Calculated properties

[RPBE ΔSCF on r2SCAN+rVV10 geometries] clean Ta(110), surface Ta atom (bonded to 10 Ta, and to Cl of the adsorbate; 0.1 Å above the adsorbate-free surface's top heavy atom; one of 4 alike) beside reacted SiHCl3 (split into ClSi (on Ta), H (on Ta) and 2 × Cl (on Ta)), 0.81 nm⁻² coverage (remark: its lab check passed, but had no case like this; other products may be lower): Ta 4f7/2 core-level binding energy (CLBE, Fermi-level reference, aligned to one measured peak) = 22.01 eV, Ta 4f7/2 BE shift from the substrate signal = 0.45 eV
[r2SCAN ΔSCF on r2SCAN+rVV10 geometries] bare θ-TaN(0001), ending in Ta, surface Ta atom (bonded to 3 N, and to 2 C and Mo of the adsorbate; level with the adsorbate-free surface's top heavy atom) beside reacted Mo(CO)6 (split into C5MoO5 (on Ta) and CO (on Ta)), coverage 1.12 per nm² (remark: its lab check passed, but had no case like this; the surface is metastable, as it has a lower form; its calibration, in a metal, may not carry over; other products may be lower): Ta 4f7/2 core-level binding energy (CLBE, Fermi-level reference, aligned to one measured peak) = 23.19 eV